Simulation summary

Compound; Symmetry; Case; Functional; Result
TiPd2Cu4; #12; -; DFT (LDA); N(E) within ~0.2 eV of E_F 0.413 states/eV per atom
CrCu3; Pmmn; -1% biaxial strain in the (001) plane; DFT-PBEsol; "N(E) within ~0.2 eV of E_F 0.575 states/eV per atom; largest local magnetic moment (spin contribution) 2.888 Bohr magnetons; strain energy per atom 2.065 meV atom⁻¹; mean in-plane stress σ_∥ (positive = tensile) -2.466 GPa"
CdO; Fm-3m; -1.6% biaxial strain in the (001) plane; r²SCAN+D4; N(E) within ~0.2 eV of E_F 0.037 states/eV per atom
HfTaSe4; #164; +1.5% (0001) biaxial strain; DFT (LDA); N(E) within ~0.2 eV of E_F 0.427 states/eV per atom